At the r2SCAN+rVV10 level, Nd-doped tetragonal (P42/nmc) ZrO$_{2}$ with Nd on 18.8% of cation sites and compensating vacancies on 4.69% of O sites (unstressed, disorder represented by a single Zr$_{26}$Nd$_{6}$O$_{61}$ quasirandom cell) (remark: the tetragonal cell is distorted, and is tetragonal only on average; nearer to cubic than to tetragonal) shows a Born effective charge Z* of Nd (average) of 4.15 e, a Born effective charge Z* of Zr (average) of 5.40 e and a Born effective charge Z* of O (average) of -2.71 e.

At the r2SCAN+rVV10 level, Nd-doped tetragonal (P42/nmc) HfO$_{2}$ with Nd on 18.8% of cation sites and compensating vacancies on 4.69% of O sites (unstressed, disorder represented by a single Hf$_{26}$Nd$_{6}$O$_{61}$ quasirandom cell) (remark: the tetragonal cell is distorted, and is tetragonal only on average; nearer to cubic than to tetragonal) shows a Born effective charge Z* of Nd (average) of 4.12 e, a Born effective charge Z* of Hf (average) of 5.21 e and a Born effective charge Z* of O (average) of -2.63 e.

According to r2SCAN+rVV10, monoclinic (P21/c) ZrO2 with Nd on 6.25% of the cation sites and compensating vacancies on 1.56% of the O sites (clamped to the polar phase's (001) plane at +2% biaxial strain, in its own lowest orientation, one quasi-random Zr30Nd2O63 cell) has a Born effective charge Z* of Nd (average) of 4.17 e, a Born effective charge Z* of Zr (average) of 5.28 e and a Born effective charge Z* of O (average) of -2.64 e.

According to r2SCAN+rVV10, Nd-doped tetragonal (P42/nmc) HfO$_{2}$ with Nd on 6.25% of cation sites and compensating vacancies on 1.56% of O sites (in-plane lattice fixed to the polar phase's (111) plane at 0% biaxial strain, most stable orientation of this phase, one Hf$_{30}$Nd$_{2}$O$_{63}$ special quasirandom structure) (remark: the tetragonal cell is distorted, and is tetragonal only on average) has a Born effective charge Z* of Nd (average) of 4.12 e, a Born effective charge Z* of Hf (average) of 5.21 e and a Born effective charge Z* of O (average) of -2.61 e.